{"compound": "Cd4Zn2SeTe5", "space_group": "P3m1, No. 156", "method": "r2SCAN", "lowest optical phonon frequency at Γ (imaginary shown as negative) [1/cm]": 20.47}
{"compound": "Mg2NiCu3", "space_group": "R-3m", "method": "HSE06", "E_form [eV per atom]": -0.13}
{"compound": "RuPbTeO6", "space_group": "P312, No. 149", "system": "-2% biaxial strain parallel to (0001)", "method": "SevenNet-0 (machine-learned potential)", "remark": "without LO-TO splitting", "highest-frequency Γ mode without LO–TO splitting [1/cm]": 568}
{"compound": "Pd4PtAg4", "space_group": "I4/mmm", "method": "HSE06", "DOS near EF (about ±0.2 eV) [states/eV per atom]": 0.352}